Calculated properties

PET-OMAD-S (machine-learned potential) gives HfZrN2 (P4/mmm, tetragonal) (+1% isotropic strain within the (100) plane) a strain energy of 3.447 meV per atom and a mean in-plane normal stress in the tension-positive convention of 4.619 GPa.

PBE+U gives LiSrV2F11 (I4/m, tetragonal) a unit-cell edge length a of 7.918 Å and a unit-cell edge length c of 10.77 Å.

TPSS predicts that Li4CuAsF3 (P6/mmm) (at 4.5 GPa) has a density of states N(E) averaged over approximately E_F ± 0.2 eV of 0.432 states/eV per atom.

WC gives rock-salt zirconium nitride (Fm-3m, cubic) (+1.6% isotropic strain within the (001) plane) a density of states N(E) averaged over approximately E_F ± 0.2 eV of 0.335 states/eV per atom, an average v_F of 10.06 10⁵ m/s, a strain energy of 12.17 meV per atom and a mean in-plane normal stress in the tension-positive convention of 9.557 GPa.

DFT-PBE gives BaSrAl8 (Cmmm, orthorhombic) (uniaxial strain ∥ [100]: -0.8%) a lowest zone-center optical phonon frequency (negative if imaginary) of 69.55 cm⁻¹.

HSE03 gives KLaHfTiO6 (F-43m) a theoretical band gap of 3.58 eV.

DFT-PBEsol gives SnGeS3Se (P1) (+3% biaxial strain in the (001) plane) an electron effective mass m* of 0.31 m_e.

DFT (LDA) predicts that titanium aluminide (TiAl) (Pmm2, orthorhombic) has a density of states N(E) averaged over approximately E_F ± 0.4 eV of 1.094 states/eV per atom.

DFT-PBE gives TiNbSi4 (F222) (-3.6% biaxial strain in the (010) plane) an average volume per atom of 13.6 Å³ per atom.

DFT-PBE predicts that CrB-type calcium monosilicide (Cmcm, orthorhombic) (-3% uniaxial deformation along [010], cell otherwise fixed) has a density of states N(E) averaged over approximately E_F ± 0.2 eV of 0.418 states/eV per atom, an average v_F of 3.507 10⁵ m/s, a strain energy of 7.086 meV per atom and an axial stress under uniaxial loading (tensile positive) of -3.229 GPa.

GLLB-SC gives dicesium trisulfide (Cs2S3) (Cmc21, orthorhombic) an electron effective mass m* of 0.78 m_e.

PBE+D3(BJ) predicts that SbScSeTe2 (R3m, rhombohedral) has a theoretical density of 5.997 g/cm^3, an avg. NN distance r_NN of 2.861 Å, a unit-cell edge length a of 4.056 Å, a unit-cell edge length c of 29.21 Å and a Sc-site bond length averaged over the 6 nearest neighbours of 2.829 Å.